Simulation summary

Crystal	System	Theory	Remark	Result
3C-SiC:Pb (F-43m, 1.56% of C sites, [Pb] = 7.6×10²⁰ cm⁻³)	neutral dopants in a periodic supercell, undoped r2SCAN lattice parameters, without SOC	HSE06 on r2SCAN geometries	not checked against measurements; other states lie between the host-like edges	calculated gap between the doped cell's filled and empty bands (at the sampled k-points) 0.713 eV
H-terminated Si(110) (one H per surface Si atom)	etch step I2(g) → I (on a further Si) + I (on a further Si), with the surface's Si-Si parted, and Si-H formed (the first reaction of I2 near the Si-Si back bond of (*Si)(*SiH)2SiI), periodic slab with a lateral area of 1.25 nm²	transition-state theory on HSE06-D3(BJ)//r2SCAN+rVV10	r2SCAN+rVV10 missed its lab check on barriers; a lower path may exist; another bond may react more easily	log10 of the rate of crossing the barrier in s⁻¹ (from the gas at 1 Torr, per free site, 25 °C) -13.7; log10 of the rate of crossing the barrier in s⁻¹ (from the gas at 1 Torr, per free site, 250 °C) -7.2; log10 of the rate of crossing the barrier in s⁻¹ (from the gas at 1 Torr, per free site, 600 °C) -3.6; log10 of the rate constant of crossing the barrier in s⁻¹ (from the adsorbed state, 25 °C) -11.6; log10 of the rate constant of crossing the barrier in s⁻¹ (from the adsorbed state, 250 °C) -1.4; log10 of the rate constant of crossing the barrier in s⁻¹ (from the adsorbed state, 600 °C) 3.9
initially bare monoclinic HfO2(-111), then modified (added HF: 0.8 per nm²)	recoil ejection of F from the surface, kick along the outward normal to the F atom, which has 2 F-Hf bonds to the surface and lies 0.81 Å below the highest atom, 1.31 nm² cell at 0 K	HSE06 on r2SCAN geometries	not checked against measurements	frozen-atom removal energy (to take neutral F far away with every atom frozen) 7.27 eV
non-crystalline Al₂O₃ with 7.2 F atoms per square nanometre	ligand transfer F* + NbCl5 → Cl* + NbFCl4, which hands Cl to a top Al atom (originally bonded to 2 O and 2 F), lateral cell area of 1.11 nm²	r2SCAN+rVV10	one patch of a glass that a learned potential made; the surface is metastable, as it has a lower form	Cl-Al distance at the transition state (a bond that the reaction forms) 2.15 Å; Nb-F distance at the transition state (a bond that the reaction forms) 1.95 Å; Nb-Cl distance at the transition state (a bond that the reaction breaks) 3.38 Å; F-Al distance at the transition state (a bond that the reaction breaks) 2.11 Å; lower bound on the transition state's imaginary frequency 58 cm-1